DFT results

formula  space group  system  method  remark  result  measured
wurtzite CdO  P6_3mc  (10-10) surface, t_film = 9.3 Å  DFT-LDA  -  ionization potential 5.93 eV  -
In2AlSbAs2  P3m1  (11-20) surface, t_film = 8.7 Å  PBE+D3(BJ)  -  electron affinity 3.95 eV  -
Mg4TeSSe2  P2/m  -  HSE06 hybrid DFT  doubtful: it includes the strain energy of another functional's geometry  energy of mixing from Mg2SSe and Mg2TeSe in the R-3m structure 39.05 meV/atom  -
Hg6ZnSeTe6  R3m  P replacing Te (site 3 of 6), dopant: P, 16.7%  GGA-PBE  doubtful  net spin moment of the cell 0.137 μB; largest spin moment on one atom 0.025 μB  -
PtPdCu2  C2/m  -  GGA-PBE  -  lowest optical phonon at the zone centre (negative if imaginary) 105.7 cm⁻¹  -
Sc2O3  R3m  (11-20) surface, t_film = 8.5 Å  PW91  doubtful: it includes the strain energy of another functional's geometry  surface energy 0.80 J/m²  -
natrotantite (Na2Ta4O11)  -  -  GGA-PBEsol  -  formation energy -2.82 eV per atom  -
Al2Cu  Cmcm  (010) surface, 17.5 Å film  PBE+D3  -  density of states within about 0.2 eV of the Fermi level 0.344 states/eV per atom  -
2H-MoSe2  P6_3/mmc  Al replacing Mo, (0001)-oriented, in-plane biaxial strain of +3%, 1 of 8 sites doped  PET-OMat-S+D3(BJ) (machine-learned potential)  -  substitution energy 2.06 eV  -
ScHf2C3  P-3m1  -  SevenNet-0 (machine-learned potential)  -  formation energy -0.83 eV per atom  -
W3MoSe8  P-6m2  neutral antisite Se on the W sublattice (site 1 of 2), cell size N_atoms = 36  PBE+D3(BJ)  -  calculated gap between filled and empty levels 0.000 eV  -
Ni2GeSi  Pmn2_1  (100) surface, t_film = 6.8 Å  AM05  doubtful: it includes the strain energy of another functional's geometry  surface energy 1.98 J/m²  -
CoNiSi2  P2_1  (001) surface, t_film = 4.4 Å  GGA-PBEsol  -  work function 4.81 eV  -
LiZn3  P6_3/mmc  (0001) surface, t_film = 6.4 Å  PBEsol+D3(BJ)  doubtful: it includes the strain energy of another functional's geometry  surface energy 1.50 J/m²  -
Ge3Sb6SeS2Te9  -  free-standing 2D crystal  GGA-PBEsol  doubtful  electron affinity 4.75 eV  -
Hf5NbCN5  P3m1  Ti substituting for Hf (site 4 of 5), 1 in 15  SevenNet-l3i5 (machine-learned potential)  -  substitution energy 0.28 eV  -
Au2In3Sb  R3m  neutral Au vacancy (next to 7 In and 1 Sb), (0001) biaxial strain ε = +2% (indexed on the ordered crystal's axes), 24 atoms per cell, elemental reference states  GGA-PBEsol  -  formation energy 1.01 eV  -
MgZn  -  (100) film, about 8 Å thick ({11-20} on the underlying hexagonal axes), with In for the outermost Mg  GGA-PBE  -  density of states within about 0.2 eV of the Fermi level 0.341 states/eV per atom  -
Sn3GeSe8  P-3m1  free-standing 2D crystal, layer count 1  HSE03  -  calculated band gap 0.87 eV  -
Sn3SeTe2  P-3m1  (11-20) surface, t_film = 8.9 Å  GGA-PBE  -  ionization potential 4.58 eV  -
In3GaTe4  I422  -  r2SCAN meta-GGA  -  formation energy -0.32 eV per atom  -
Ni2In3  -  slab model of the (0001) surface, thickness: approx. 11 Å  rVV10  -  work function 4.35 eV  -
Ni2InSb  Pmn21  (100) surface, 5.8 Å film  GGA-PBEsol  -  density of states within about 0.2 eV of the Fermi level 0.648 states/eV per atom  -
InGa3Se2S2  P3m1  neutral In vacancy, cell size N_atoms = 32  PBE+D3  doubtful  net spin moment of the cell 0.333 μB; largest spin moment on one atom 0.102 μB  -
α-cristobalite SiO2  -  neutral Si vacancy, cell size N_atoms = 24  PBE+D4  -  net spin moment of the cell 4 μB; largest spin moment on one atom 0.922 μB  -
Fe2Ni  -  slab model of the (10-10) surface, slab thickness ca. 10 Å, Miller indices {211} referred to the underlying cubic lattice  DFT-LDA  -  work function 4.61 eV  -
Mo2CoS4  C2/m  (001) surface, t_film = 5.4 Å  GGA-PBE  -  density of states within about 0.2 eV of the Fermi level 0.951 states/eV per atom  -
GaTeCl  -  Si replacing Ga in a sheet, sublattice concentration 1/12  AM05  doubtful  electron affinity 4.61 eV  -
VNbN2  P-6m2  (11-20) surface, t_film = 8.5 Å  GGA-PBEsol  -  surface energy 3.14 J/m²  -
Rb2CrF6  Fm-3m  -  LAK  -  formation energy -3.05 eV per atom  -
Ga3AsSb2  P3m1  (11-20) surface, t_film = 8.5 Å  GGA-PBEsol  -  mean distance to the nearest neighbour 2.546 Å; distance between the film's outermost nuclei 7.150 Å; shortest distance between two atoms 2.440 Å  -
Mo  Im-3m  (111) surface, 10.0 Å film  GGA-PBE  -  work function 4.00 eV  work function 4.3 eV (single crystal, (111) face, thermionic emission)